Calculated properties

r2SCAN+rVV10 gives a gain peak (mostly the antisymmetric deformation of CH3 bonded to Si) in the infrared difference spectrum (after less before, reacting groups only, field normal to the surface, 20 cm-1 line width) of the step O-H* + SiMe3(NC4H8) → O-SiMe2(NC4H8)* + CH4 on a-SiO2 terminated by OH at an areal density of 4.1 nm⁻² (computational cell 1.5 nm² in area) (remark: such values missed their lab check in r2SCAN+rVV10; one small patch, and a learned potential made the glass; the product may have lower forms) a harmonic wavenumber of 1446 cm-1.

HSE06 at r2SCAN's lattice gives a vacancy of O next to interstitial H in HfO2 (Pca21) (charge -3, at a 3-fold site of O, C1 symmetry, local vibrational mode: the 3rd highest of 3) (remark: the structure may be metastable in r2SCAN) a harmonic wavenumber of 879 cm-1.